At the rev-vdW-DF2 with spin-orbit coupling level, a 5-layer stack of H-MoTe2 in AbA CaC BcB CaC AbA stacking (sites lettered from the bottom, anions in capitals) (remark: not checked against measurements) shows an absolute K-point VBM position (referenced to the vacuum above) of -4.956 eV, a share of the VBM partial charge density in layer 1 from the bottom of 49 %, a share of the VBM partial charge density in layer 2 from the bottom of 1 %, a share of the VBM partial charge density in layer 3 from the bottom of 0.00 %, a share of the VBM partial charge density in layer 4 from the bottom of 1 % and a share of the VBM partial charge density in layer 5 from the bottom of 49 %. At the r²SCAN on r²SCAN+rVV10 geometries level, a surface Hf atom (bonded to 6 O, and to S of the adsorbate; 1.3 Å below the adsorbate-free surface's top heavy atom) beside reacted MeSH (split into CH3S (on Hf) and H (on O)) on clean m-HfO2(-111) (coverage 0.76 per nm²) (remark: other products may be lower) shows a Bader charge on Hf in the ground state of 2.58 e and a Hf Bader charge (core-hole state, incl. hole charge) of 2.66 e. At the HSE06 hybrid DFT level, a V_O complex with 2 N replacing 2 neighboring O, near the a-SiO2/a-InGaZnO4 interface (1.3 Å into the amorphous InGaZnO4 from interface 1) (remark: one site in one model; one charge is only metastable; the glass itself may hold the carrier; includes a wider rearrangement of the stack; this method missed its lab check) shows a 0/-2 CTL referenced to the VBM of amorphous InGaZnO4 of 3.46 eV. According to r²SCAN with half a core hole, an O atom (neighbours Ga at 2.02 Å (which has 4 O), In at 2.10 Å (5 O), Ga at 2.20 Å (5 O), In at 2.23 Å (5 O); 2.4 Å from the defect) at an O vacancy (charge 0; the missing O was bonded to 3 In and 1 Ga; nearest metals Ga at 1.8 Å, In at 2.0 Å, In at 2.0 Å, In at 2.8 Å and In at 3.6 Å) in amorphous In-Ga oxide (In:Ga = 1:2) (1 eV broadening, energy scale calibrated to ZnO's measured peak) (remark: such values missed their lab check; a learned potential made the glass) has a X-ray absorption onset E_onset at the O K edge (0.25 Mb criterion) of 531.39 eV, an intensity-weighted mean energy of the O K-edge absorption (528–548 eV) of 538.30 eV, a 1st peak energy in O K-XANES (of 3 peaks) of 533.6 eV, an energy of the 2nd of 3 maxima in the oxygen K-edge X-ray absorption spectrum of 540.5 eV and a position of the 3rd of 3 oxygen K-edge X-ray absorption peaks of 543.9 eV. According to DD-r²SCAN, the (N_O + V_Ga) complex in β-Ga2O3 (No. 12) (on the Ga site with 4 O neighbours at a mean 1.84 Å and the O site with 3 Ga neighbours at a mean 1.87 Å, net spin 1 μB at charge -1 and 0 μB at charge -2, in a metastable form at charge -1) (remark: one charge is never the lowest (negative U)) has a mass-weighted displacement ΔQ between charge states -1 and -2 of 3.61 amu^½ Å and a maximum displacement of any atom between the q = -1 and q = -2 geometries of 0.27 angstrom. At the r2SCAN meta-GGA level, S on O's site next to a vacancy of Zn in wurtzite ZnO (P63mc) (in its lowest form at each charge) (remark: not checked against measurements) shows a lowest of the three principal elastic dipole components, charge +1, Fermi level pinned to the VBM (positive = lattice dilation) of 5.1 eV, an elastic dipole P_mid (intermediate eigenvalue, positive for outward expansion of the crystal), charge +1, EF = VBM of 8.1 eV and a P_max(q = +1, EF = E_VBM), largest eigenvalue of the elastic dipole tensor (positive = expansion) of 10.8 eV. According to rev-vdW-DF2, the reaction SiH3SiH2SiH2* → SiH3SiH2* + SiH2* on Ni/Si-terminated NiSi(010) (axes b < a < c) (remark: not checked against measurements; an adsorbate has partly split) has a reaction energy at infinite separation of the adsorbed species of -0.69 eV. According to G0W0@ωB97X-D3(BJ)//ωB97X-D3(BJ), gaseous SiH2(NEt2)2 (name: bis(diethylamino)silane (BDEAS)) (remark: not checked against measurements) has a binding energy of occupied level 18, counted from the highest, with levels of like energy grouped of 20.8 eV, a binding energy of occupied level 19, counted from the highest, with levels of like energy grouped of 23.0 eV, a binding energy of occupied level 20, counted from the highest, with levels of like energy grouped of 24.3 eV and a binding energy of occupied level 21, counted from the highest, with levels of like energy grouped of 27.6 eV. According to PBEsol ΔSCF on r²SCAN+rVV10 geometries, an Al atom (bonded to 3 N, and to O of the surface) of intact adsorbed Al(NMe2)3 on Si(100)(2×1) with 0.5 ML OH and 0.5 ML H paired on each dimer, with OH confined to one side of the row (coverage 0.85 per nm²) (remark: not checked against measurements; the surface is metastable, as it has a lower form; at best metastable, as a reacted form is lower) has a core-level Al 2p3/2 binding-energy shift (relative to Al bonded to 3 N in gaseous Al(NMe2)3) of -1.22 eV. According to r²SCAN+rVV10, a shorted metal-ferroelectric-metal structure of Pca2_1 Hf0.5Zr0.5O2(001) with W(110) as top and bottom electrodes (8 cation planes thick, ordered alloy, bcc W strained to fit the film, abrupt single-domain model, polarization counted from cubic fluorite, polarized from bottom to top, with one added H atom between cation planes 7 and 8 from the bottom, one per 79 Å², neutral cell) (remark: not checked against measurements) has a nearest Zr neighbor distance of the added H, relaxed geometry of 2.39 angstrom, a nearest O neighbor distance of the added H, relaxed geometry of 0.98 angstrom and a nearest Hf neighbor distance of the added H, relaxed geometry of 2.61 angstrom. According to rev-vdW-DF2, an ordered monolayer of the sulfonic acid C18H38O3S (R-SO3H → RSO3* + ½ H2, R = octadecyl) on clean TiN(100) surface (remark: this kind of calculation missed its lab check) has a coverage Γ of lowest E per molecule (tested at 3.2, 3.74 and 4.48) of 4.48 molecules/nm². At the DD-PBE0 on r²SCAN geometries level, an extra Mg atom in amorphous CaMgSi2O6 (charge +2, mean over cells) (remark: not checked against measurements; a learned potential made the glass; a lower path may be missing) shows a migration barrier over 10 Å from the lowest-energy site of 2.25 eV. At the DFT-LDA level, polar orthorhombic (Pca21) HfO2 with Ce on 12.5% of the cation sites ((111) film at -2% biaxial strain, one quasi-random Hf28Ce4O64 cell, lowest unconstrained path found for polarization reversal in 32 formula units) (remark: not checked against measurements; the saddle is unconfirmed) shows a barrier height for polarization switching of 20.0 meV per formula unit. According to r²SCAN ΔSCF on r²SCAN+rVV10 geometries, a surface Al atom (bonded to 9 Al, and to I of the adsorbate; 0.2 Å above the adsorbate-free surface's top heavy atom; one of 2 alike) beside intact adsorbed SiH2I2 on pristine aluminum (111) substrate (coverage 0.91 per nm²) (remark: its lab check passed, but had no case like this) has an Al 2p3/2 core-level binding energy (CLBE, Fermi-level reference, aligned to one measured peak) of 72.91 eV, an Al 2p3/2 binding energy shift relative to the substrate peak of 0.26 eV, an initial-state contribution to the Al 2p3/2 core-level shift relative to the substrate peak of 0.28 eV and a final-state contribution to the Al 2p3/2 core-level shift relative to the substrate peak of -0.02 eV. According to RPBE on rescaled r²SCAN geometries, cleavage on the (100) plane of cubic Pb (No. 225) (cut between atomic planes 2.50 Å apart) (remark: not checked against measurements) has a relaxed W_sep (1×1 cell, total for the two surfaces) of 0.486 J/m2, an unrelaxed cleavage energy (total for both faces) of 0.560 J/m2 and an ideal cleavage strength (rigid separation, estimated at the opening where the r2SCAN stress peaks) of 3.68 GPa. According to harmonic transition-state theory on rev-vdW-DF2, the reaction CH3CH2OH* → CH2CH2OH* + H* on Mo(110) with 1.1 toluene per nm² preadsorbed (1.75 nm² cell) (remark: this method missed its lab check on clean surfaces' barriers) has a log10 of the rate constant of the forward reaction in s⁻¹ at 200 °C of 5.7, a log10 of the rate constant of the forward reaction in s⁻¹ at 300 °C of 6.8, a log10 of the rate constant of the forward reaction in s⁻¹ at 400 °C of 7.6 and a log10 of the reverse rate coefficient in s⁻¹ per surface site at 300 °C, for unit coverages of the reacting species of 1.8.